Task: estimate the MS2 result for ordered Sn0.5Ge0.5OS (Cmmm) (remark: doubtful).
Answer: density of states within about 0.2 eV of the Fermi energy 0.072 states/eV per atom

Q: What does MS2 give for Fe1 Te2 Zr6 (P-62m) ((0001) plane strained biaxially by +3%)?
A: The density of states within about 0.2 eV of the Fermi energy is 0.690 states/eV per atom.

Task: estimate the GGA-PBE result for WTiCSi (R3m).
Answer: density of states within about 0.2 eV of the Fermi energy 0.736 states/eV per atom and average v_F 3.836 10⁵ m/s

Q: What does RPBE give for B2 Ba1 Rh2 (I4/mmm)?
A: The density of states within about 0.2 eV of the Fermi energy is 0.242 states/eV per atom.

Task: estimate the r2SCAN meta-GGA result for ditungsten nitride (P-31m) ((0001) plane strained biaxially by +2%).
Answer: density of states within about 0.2 eV of the Fermi energy 0.440 states/eV per atom

Task: estimate the GGA-PBE result for MoWO5 (Amm2).
Answer: density of states within about 0.2 eV of the Fermi energy 0.317 states/eV per atom

Task: estimate the LDA (VWN) result for Ti2HfCN2 (Imm2) (+1% uniaxial strain along [100], other dimensions held).
Answer: density of states within about 0.2 eV of the Fermi energy 0.367 states/eV per atom

Q: What does GGA-PBE give for calcium subnitride (R-3m)?
A: The density of states within about 0.2 eV of the Fermi energy is 0.303 states/eV per atom and the average v_F is 4.595 10⁵ m/s.

Q: What does PW91 give for CoNi2Sn6 (I4/mmm)?
A: The density of states within about 0.2 eV of the Fermi energy is 0.440 states/eV per atom.

Q: What does GGA-PBE give for Na5NiSO2 (P4/mmm) (-2% biaxial strain in the (100) plane)?
A: The density of states within about 0.2 eV of the Fermi energy is 0.611 states/eV per atom, the spin polarization ratio near the Fermi energy is -100 % and the maximum spin magnetic moment on a single atom is 0.749 μB.

Q: What does DFT-LDA give for Mo1 Se4 Ta1 (P-6m2) (+1.6% axial strain in the [11-20] direction)?
A: The density of states within about 0.2 eV of the Fermi energy is 0.439 states/eV per atom.

Task: estimate the LAK result for NbMoO5 (Amm2) (at 8 GPa).
Answer: density of states within about 0.2 eV of the Fermi energy 0.118 states/eV per atom, spin polarization ratio near the Fermi energy 75.85 % and maximum spin magnetic moment on a single atom 0.923 μB

Task: estimate the GGA-PBEsol result for hcp vanadium metal (P63/mmc).
Answer: density of states within about 0.2 eV of the Fermi energy 1.722 states/eV per atom and average v_F 3.279 10⁵ m/s

Task: estimate the GGA-PBEsol result for C5 Mo1 Ta4 (C2/m).
Answer: density of states within about 0.2 eV of the Fermi energy 0.327 states/eV per atom

Task: estimate the DFT-LDA result for Se3 Sn2 Te3 Zr1 (P3m1).
Answer: density of states within about 0.2 eV of the Fermi energy 0.323 states/eV per atom

Task: estimate the GGA-PBEsol result for N3 Nb2 V1 (P-3m1) (at a pressure of 6 GPa).
Answer: density of states within about 0.2 eV of the Fermi energy 0.584 states/eV per atom

Q: What does GGA-PBE give for vanadium(V) sulfide (I4/mmm) (at a pressure of 1.5 GPa)?
A: The density of states within about 0.2 eV of the Fermi energy is 0.648 states/eV per atom.

Task: estimate the GGA-PBE result for TmNi2B2C (I4/mmm) (+3% shear strain between [001] and [100]).
Answer: density of states within about 0.2 eV of the Fermi energy 1.359 states/eV per atom, spin polarization ratio near the Fermi energy -77.92 %, maximum spin magnetic moment on a single atom 1.422 μB, energy difference ΔE with respect to the unstrained lattice 1.875 meV/atom and shear stress 1.851 GPa

Q: What does PW91 give for Au1 Cu3 Sn4 (P2/m)?
A: The density of states within about 0.2 eV of the Fermi energy is 0.322 states/eV per atom.

Task: estimate the GGA-PBE result for Nb1 O6 Sr2 Ti1 (P4/mmm) ((100) plane strained biaxially by +1.6%).
Answer: density of states within about 0.2 eV of the Fermi energy 0.212 states/eV per atom, energy difference ΔE with respect to the unstrained lattice 7.220 meV/atom and mean in-plane normal stress in the tension-positive convention 5.379 GPa

Q: What does GGA-PBEsol give for B4 V3 (Immm) ((001) plane strained biaxially by -0.8%)?
A: The density of states within about 0.2 eV of the Fermi energy is 0.400 states/eV per atom, the energy difference ΔE with respect to the unstrained lattice is 2.473 meV/atom and the mean in-plane normal stress in the tension-positive convention is -5.688 GPa.

Q: What does LAK give for Ni1 Pd3 (C2/c)?
A: The density of states within about 0.2 eV of the Fermi energy is 0.687 states/eV per atom, the spin polarization ratio near the Fermi energy is -62.46 % and the maximum spin magnetic moment on a single atom is 1.237 μB.

Q: What does GGA-PBE give for Ag1 As1 Cl1 Ni1 (R3m)?
A: The density of states within about 0.2 eV of the Fermi energy is 0.750 states/eV per atom and the average v_F is 2.407 10⁵ m/s.

Task: estimate the MS2 result for Co1 Ni3 Sn4 (R3).
Answer: density of states within about 0.2 eV of the Fermi energy 0.509 states/eV per atom

Task: estimate the r2SCAN meta-GGA result for Li1 Ti1 (P4/nmm).
Answer: density of states within about 0.2 eV of the Fermi energy 0.805 states/eV per atom

Task: estimate the GGA-PBE result for Ag2CoSnS4 (I-42m).
Answer: density of states within about 0.2 eV of the Fermi energy 0.349 states/eV per atom, spin polarization ratio near the Fermi energy -59.29 % and maximum spin magnetic moment on a single atom 2.041 μB

Q: What does r2SCAN meta-GGA give for Mo1 Nb1 Se3 Te1 (P3m1) ((0001) plane strained biaxially by -1.6%)?
A: The density of states within about 0.2 eV of the Fermi energy is 0.748 states/eV per atom.

Q: What does DFT-LDA give for Nb1 Ni1 Si1 (F-43m)?
A: The density of states within about 0.2 eV of the Fermi energy is 0.904 states/eV per atom and the average v_F is 3.205 10⁵ m/s.

Task: estimate the revPBE result for Ag4 Al5 Cu1 (P-6m2) (at a pressure of 4.5 GPa).
Answer: density of states within about 0.2 eV of the Fermi energy 0.245 states/eV per atom

Task: estimate the GGA-PBEsol result for Mo1 N1 Ta1 (P4/nmm).
Answer: density of states within about 0.2 eV of the Fermi energy 0.266 states/eV per atom, unscreened plasma energy averaged over polarisation directions 5.657 eV, Drude ħω_p (ab-plane component) 6.737 eV, Drude ħω_p (c-axis component) 2.292 eV, ρ_0λ averaged over transport directions 12.77 10⁻¹⁶ Ω m² and basal-plane ρλ 9.068 10⁻¹⁶ Ω m²

Task: estimate the WC result for TiMoSi4 (F222) (+4.5% uniaxial strain along [001]).
Answer: density of states within about 0.2 eV of the Fermi energy 0.390 states/eV per atom

Q: What does rev-vdW-DF2 give for Se2 Ta1 Te2 W1 (P-6m2) (-2% axial strain in the [1-100] direction)?
A: The density of states within about 0.2 eV of the Fermi energy is 0.560 states/eV per atom, the energy difference ΔE with respect to the unstrained lattice is 4.098 meV/atom and the uniaxial stress (+ tensile, − compressive) is -2.644 GPa.